Calculated properties

isolated Al adatom on clean anatase TiO₂(101) by r2SCAN+rVV10 (remark: this method missed its lab check on barriers; the adatom is metastable, as it's lower once it enters or rearranges the surface; it lies within the top layers, so is no ordinary adatom; the program warned about an electronic state) -> lowest hopping diffusion barrier 1.653 eV, ΔE_hop, second easiest direction 2.356 eV
elemental silicon (Si), (S_Si + Au_Si) complex, net spin 2 μB at charge +1 and 1 μB at charge 0 by HISS (remark: the spin is unsure; such values missed their lab check) -> ΔE_rel at q = +1, initial geometry q = 0 0.19 eV, Huang–Rhys factor S for relaxation in charge state +1 from the geometry of charge state 0 12, effective vibrational energy ħΩ of the charge +1 state along the +1/0 configuration coordinate 16 meV, ΔE_rel at q = 0, initial geometry q = +1 0.17 eV, Huang–Rhys factor S for relaxation in charge state 0 from the geometry of charge state +1 11, effective vibrational energy ħΩ of the charge 0 state along the +1/0 configuration coordinate 15 meV
amorphous ternary oxide containing indium and gallium in a mole ratio of 1 to 5, H atom (of a hydroxyl; nearest O at 0.982 and 1.81 Å; its O has Ga at 1.95 Å (which has 4 O), In at 2.23 Å (6 O); H at 2.26 Å) at an O vacancy holding two H (charge +2; as one H on metal and a hydroxyl; the missing O was bonded to 1 In and 2 Ga; nearest metals Ga at 1.8 Å, Ga at 1.9 Å, In at 2.3 Å, Ga at 3.1 Å and Ga at 3.3 Å) by LAK on r2SCAN geometries (remark: such values missed their lab check, which had only other elements; a learned potential made the glass) -> nuclear quadrupole coupling constant C_Q of ²H 0.236 MHz, η_Q 0.08
boron nitride (BN) [F4̄3m, no. 216], Mgᵢ, neutral, 1e20 defects/cm³ by HSE06 (partly with r2SCAN force constants) + T-matrix and Boltzmann transport (remark: the same calculation in r2SCAN missed its lab check; from a small supercell, whose images affect the defect strongly) -> average phonon-defect scattering rate at 3 THz due to force-constant changes only 1.2 ns⁻¹, average phonon-defect scattering rate at 4 THz due to force-constant changes only 4.4 ns⁻¹, average phonon-defect scattering rate at 6 THz due to force-constant changes only 32 ns⁻¹, average phonon-defect scattering rate at 8 THz due to force-constant changes only 160 ns⁻¹, average phonon-defect scattering rate at 12 THz due to force-constant changes only 260 ns⁻¹, average phonon-defect scattering rate at 16 THz due to force-constant changes only 240 ns⁻¹
monoclinic zirconium(IV) oxide [P2₁/c, no. 14], (Ge_Zr + Ca_Zr) complex, charge -2, atom: Ca with 7 O at 2.22 to 2.48 Å, part of the defect by r2SCAN meta-GGA -> Ca Bader charge q (ground state) 1.58 e
solid Ti(C12H21Si)2 (C12H21Si has SMILES Cc1c(C)c([Si](C)(C)C)[c-](C)c1C), molecular crystal, space group Cmce, 2 formula units per primitive cell by rev-vdW-DF2 -> volumetric mass density 1.158 g/cm³, minimum cell length 11.144 Å, middle lattice constant 13.992 Å, longest lattice parameter 15.984 Å
Al₃Hf [I4/mmm, no. 139], substrate-free layer, 2.35 nm thick, parallel to the (112) plane, D022 structure, 10 atomic layers, 300 K, current along [1-10] by RPBE on rescaled r2SCAN geometries (remark: not checked against measurements) -> ballistic-limit G/W 8.88 G₀/nm, area-normalized ballistic conductance 0.289 ×10¹⁵ S/m², ballistic conductance per unit area relative to bulk 0.637, ratio of electrical conductivity to that of the bulk for a common constant relaxation time 0.342
Ru(chd)(CO)3 adsorbed on Ru/Si-terminated CsCl-type RuSi(110) precovered with 12.9 Si per nm², 1.7 nm² cell, chd: 1,3-cyclohexadiene by optB88-vdW//rev-vdW-DF2 (remark: the same calculation in rev-vdW-DF2 missed its lab check on clean surfaces; the clean surface was searched harder than the layer; it binds differently on the clean surface) -> ΔΔE_ads vs. clean surface (positive = weaker binding) 0.96 eV
AlH₃Br* + ZrBr₃* → ZrHBr₃* + AlH₂Br* on the Al-terminated (110) surface of D0₂₃ ZrAl₃ by rev-vdW-DF2 (remark: this method missed its lab check) -> activation barrier with respect to the separately adsorbed reactants 0.15 eV
hydroxylated alpha-Al₂O₃ (11̄02) carrying 4.1 × 10¹⁴ terminal and 4.1 × 10¹⁴ bridging OH per cm², band of the symmetric C-H stretch of CH3 bonded to Si (3 modes per cell) at the reacting site after the step O-H* + SiMe3(NMe2) → O-SiMe3* + HNMe2, 1.2 nm² cell by r2SCAN+rVV10 (remark: the product may have lower forms) -> average length of the stretching bonds 1.096 Å, longitudinal Cartesian force constant between the bonded atoms 29.5 eV/Å²
cassiterite (tin(IV) oxide), S_O, charge +1, spin 1/2, about C2v symmetry, nucleus: Sn with 5 O at 1.96 to 2.10 Å and 1 S at 2.40 Å, 2.4 Å from the atom with the most spin, mean of 2 alike by PBEsol on HSE06 geometries (remark: this charge is never the stable one) -> local spin population from Voronoi analysis -0.003 electrons
(101) surface of α-cristobalite SiO₂ with 4.9 Q³ silanols/nm², band of the Si-O stretch of OH bonded to Si (mixed with the motion of the slab's own bonds; bend of OH bonded to Si; the higher in wavenumber of 2 such; 6 modes per cell) at the reacting site after the step O-SiMe3* + BCl3 → O-BCl2* + SiMe3Cl (earlier: SiMe3(NMe2) binds at O-H and loses NMe2 as HNMe2), 1.6 nm² cell by r2SCAN+rVV10 (remark: such values missed their lab check in r2SCAN+rVV10; the product may have lower forms) -> harmonic band position averaged over modes with intensities as weights 969 1/cm, harmonic frequency of the deuterated isotopologue (D replacing H) 940 1/cm
pristine (001) facet of m-HfO₂, C atom (in C2H5O; bonded to 2 H, O and C) of reacted Si(OEt)4 (split into C6H15O3Si (on Hf and O) and C2H5O (on Hf)), coverage 0.95 per nm² by HSE06 ΔSCF on r2SCAN+rVV10 geometries (remark: not checked against measurements; the surface is metastable, as it has a lower form; other products may be lower) -> C 1s binding energy shift relative to gas-phase Si(OC2H5)4 (C bonded to 2 H, O and C) -0.21 eV
TS2 for the aqueous acid hydrolysis of the Si-N bond in the SiF₃-NHSiH₃ silicon nitride cluster by H₃O⁺, 2 further explicit waters, etchant at 1 mol/L, associative path; at this point: H transfer by ωB97M-V/SMD//B3LYP-D4 -> Si-N Wiberg bond order (bond to the leaving group) 0.66, central Si atomic charge (IAO) 2.02 e, q_IAO(leaving N) -1.09 e
reaction Mo((CH3)3CN)2(N(CH3)2)2* → Mo((CH3)3CN)2(N(CH3)2)* + N(CH3)2* on Mo(321) precovered with 1.8 (CH3)3CN per nm², 1.67 nm² cell by RPBE//rev-vdW-DF2 -> energy of the activated complex relative to the reactant in the gas phase 2.16 eV, change in apparent activation energy relative to the clean surface, both measured from the gas phase 2.34 eV
SnH₂Cl₂ + H₂ → SnH₃Cl + HCl protolysis transition state in the gas phase, singlet path by ωB97X-D3(BJ) -> r(H–Cl) for the bond being formed 1.67 Å, Mayer bond order (MBO) of the H–Cl bond being formed 0.34
Ge4Se3S [P-1], Nb on Ge's site, an ordered alloy, on the 2i site with 1 S + 2 Se neighbours at a mean 2.53 Å by DD-RSH-CAM (remark: less sure for a partly filled d or f shell; a charge may not be stable) -> double donor level (2+/+) above E_v 0.02 eV, double donor level (2+/+) below E_c 1.39 eV
amorphous InGaZnO_x (In/Ga/Zn molar ratio 2/3/1), O atom (of a hydroxyl; neighbours Ga at 1.88 Å (which has 4 O), In at 2.15 Å (6 O); H at 0.975 Å; 0.98 Å from the defect) at interstitial H (charge +1; as a hydroxyl; nearest metals Ga at 2.4 Å, Ga at 2.6 Å, In at 2.7 Å, Ga at 2.8 Å and Ga at 3.0 Å), 1 eV broadening, energy scale calibrated to ZnO's measured peak by r2SCAN with half a core hole (remark: such values missed their lab check; a learned potential made the glass) -> X-ray absorption onset E_onset at the O K edge (0.25 Mb criterion) 534.53 eV, centroid energy of the O K-edge absorption spectrum between 528 and 548 eV 540.06 eV, oxygen K-edge absorption peak energy (1st of 2 peaks) 536.4 eV, position of the 2nd of 2 oxygen K-edge absorption peaks 539.9 eV
clean (101̄0) surface of AlN, recoil ejection of Al from the surface, kick along the outward normal to the Al atom, which has 4 Al-N bonds to the surface and lies 0.76 Å below the highest atom, 0.93 nm² cell at 0 K by r2SCAN meta-GGA (remark: not checked against measurements) -> frozen-geometry removal energy E_rem of neutral Al 13.87 eV
fluorite calcium difluoride, (V_F + Y_Ca) complex, in its lowest form at each charge by DD-r2SCAN (remark: not checked against measurements) -> donor level (+/0) above E_v 10.16 eV, pressure coefficient of ε(+1/0) − E_V 15 meV/GPa, pressure coefficient of the (+1/0) transition level relative to the conduction band, as depth below the CBM 55 meV/GPa
the reaction SiHCl3* → SiHCl2* + Cl* on Ni/Si-terminated NiSi(111) precovered with 1.9 (EtCp) per nm², 1.54 nm² cell by optB88-vdW//rev-vdW-DF2 (remark: not checked against measurements) -> Δ_rE for separately adsorbed species -1.49 eV
La interstitial in a-Zr₄₁Si₁₁N₄₈, relaxed from the largest voids, mean over sites by RPBE on r2SCAN geometries (remark: the same calculation in r2SCAN missed its lab check; a learned potential made the glass; other atoms move most in some hops; single hops understate the barrier to diffusion) -> min E_m (single hop) 1.96 eV
thermal ALD of CuAl on Al/Cu-terminated η2-CuAl(001) (axes b < c < a) from [CuI]3, then AlH3(N(CH3)3), doses: 10 Pa for 2 s then 100 Pa for 10 s, with 5 s purges by a mean-field microkinetic model on RPBE//rev-vdW-DF2 (worse than guessing on published processes) (remark: this model missed its lab check; growth may be false or begin too cold, as the functionals may put it too far downhill; growth from the precursor alone may be false; unlimited, CVD-like growth from an endless supply of gas, off the film's composition; the amount may depend on the film's assumed reach; the co-reactant alone keeps depositing its own metal) -> net growth per cycle (GPC) of Al at 400 °C 3.8e+06 atoms/nm², net growth per cycle (GPC) of Cu at 400 °C 85 atoms/nm²
monocation [GaI₂(H₂O)₄]⁺ in water solution, octahedral, singlet by ωB97M-V/SMD//B3LYP-D4 with no outer waters -> highest occupied orbital eigenvalue ε_H -8.982 eV, lowest virtual orbital energy ε_L (possibly a diffuse state) -0.012 eV, gas-to-solution transfer energy (continuum solvent model) -418.5 kJ/mol, μ (center-of-mass origin) 22.08 D
the reaction Si2H6* → 2 SiH3* on Ru(0001) precovered with 1.9 acac per nm², 1.59 nm² cell, acac: acetylacetonate by rev-vdW-DF2 (remark: the barrier may be too high, as the path starts above the reactants' lowest state; an earlier saddle may be higher) -> stretched Si–Si distance of the dissociating bond in the transition state 3.98 Å, magnitude of the TS imaginary frequency with the slab atoms held fixed 128 1/cm, net Bader charge of the adsorbate at the transition state 0.62 e, zero-point vibrational energy correction to the forward reaction barrier -0.01 eV
amorphous In-Ga-Zn oxide (In:Ga:Zn = 3:1:1), O atom (neighbours Ga at 1.91 Å (which has 4 O), In at 2.08 Å (4 O), In at 2.22 Å (5 O), In at 2.38 Å (6 O); 2.84 Å from the defect) at an O vacancy holding one H (charge +1; as H on metal; the missing O was bonded to 4 In; nearest metals In at 2.1 Å, In at 2.2 Å, In at 2.6 Å, In at 2.6 Å and In at 3.7 Å) by LAK ΔSCF on r2SCAN geometries (remark: not checked against measurements; a learned potential made the glass; without the cell's charged background, about 0.2 eV higher per unit of positive charge) -> E_B(O 1s) − ⟨E_B(O 1s, defect-free film)⟩ 0.86 eV
bare, unpassivated (001) surface of the C54 polymorph of TiSi₂, surface Ti atom (bonded to 8 Si, and to O of the adsorbate; 0.1 Å above the adsorbate-free surface's top heavy atom) beside reacted W(CO)6 (split into C6O5W (on Si and Ti) and O (on Si and Ti)), coverage 0.64 per nm² by r2SCAN ΔSCF on r2SCAN+rVV10 geometries (remark: its lab check passed, but had no case like this; the thin slab distorts; the surface is metastable, as it has a lower form; its calibration, in a metal, may not carry over; other products may be lower) -> Ti 2p3/2 binding energy (referenced to the Fermi level, calibrated to one measured line) 453.95 eV
the gas-phase dissociative ionization e⁻ + SbCl3(PMe3) → SbCl2(PMe3)⁺ + Cl + 2 e⁻ by CCSD(T)//ωB97X-D3(BJ) (remark: not checked against measurements) -> thermodynamic threshold (T = 0 K) 9.10 eV
monolayer of MoS2, one impact of a neutral 25 eV F atom, incident along the normal, on a line that passes 1.44 Å from S at the top and 1.89 Å from S at the top, slab at 0 K, depths below the host's highest atom, negative above it by r2SCAN molecular dynamics (remark: one trajectory, not a mean) -> projectile depth in the 0.6 fs snapshot -2.91 Å, projectile depth in the 4.5 fs snapshot -2.28 Å, projectile depth in the 8.4 fs snapshot -1.65 Å, projectile depth in the 12.3 fs snapshot -1.02 Å, projectile depth in the 16.3 fs snapshot -0.39 Å, projectile depth in the 20.8 fs snapshot 0.23 Å
amorphous ternary oxide containing gallium and zinc in a mole ratio of 2 to 1, O atom (bonded to 3 Ga; 2.68 Å from the defect) at an O vacancy holding one H (charge -1; as H on metal; the missing O was bonded to 2 Ga and 1 Zn; nearest metals Ga at 1.6 Å, Zn at 1.8 Å, Ga at 3.1 Å, Zn at 3.4 Å and Ga at 3.5 Å) by r2SCAN meta-GGA (remark: such values missed their lab check; a learned potential made the glass; metals trap two of the electrons) -> C_Q (e²qQ/h) of ¹⁷O 5.82 MHz, η_Q 0.23
vanadium(III) nitride (VN) [P6̄m2, no. 187], Zr_V, rich limits set by the pure elements or spontaneous vacancies, ignoring other compounds by PBEsol on r2SCAN geometries (remark: not checked against measurements) -> defect formation energy of dissolved Zr, V-rich chemical potentials, bulk Zr reference 1.38 eV, defect formation energy of dissolved Zr, N-rich chemical potentials, bulk Zr reference -1.38 eV
ferroelectric o-phase (Pca21) HfO₂ (001) layer between two grounded W (110) contacts, 8 cation planes thick, bcc W strained to fit the film, abrupt single-domain model, polarization counted from cubic fluorite, with 1/2 O added and 1/2 H added for each outermost cation at its top interface, polarized away from the top interface by LDA on r2SCAN+rVV10 geometries (remark: not checked against measurements) -> out-of-plane internal field E_int in the film (positive if parallel to the polarization) 1.7 MV/cm